Computed values

Ca2La3Mn3O12 in P1
functional: r2SCAN+U
magnetic moment: 0.5 μB per atom

NaLi2GaP2 in Pmc21
functional: r2SCAN+rVV10
magnetic moment: 0.0 μB per atom

rock-salt ScBi in Fm-3m
functional: r2SCAN+rVV10
magnetic moment: 0.0 μB per atom

KOs2O6 in I4122
functional: r2SCAN+rVV10
magnetic moment: 0.0 μB per atom

NdBiO2Br2 in P4mm
functional: rev-vdW-DF2
remark: 4f moments left out
magnetic moment: 0.0 μB per atom

brownmillerite Sr2Co2O5 in Pnma
functional: r2SCAN+U+rVV10
remark: the magnetic order is undecided
magnetic moment: 0.2 μB per atom

SrEu(CO3)2 in P3m1
functional: r2SCAN+rVV10
remark: the magnetic order is undecided
magnetic moment: 0.7 μB per atom

AgCl3 in R-3c
functional: DFT-PBE
magnetic moment: 0.0 μB per atom

NbCoB in Pnma
functional: DFT-r2SCAN
remark: the magnetic order is undecided
magnetic moment: 0.1 μB per atom

FeSi4P4 in P1
functional: DFT-r2SCAN
magnetic moment: 0.0 μB per atom

Lu2HfO5 in Cmcm
functional: DFT-r2SCAN
magnetic moment: 0.0 μB per atom

Li2NiTiO4 in I-4m2
functional: DFT-r2SCAN
magnetic moment: 0.0 μB per atom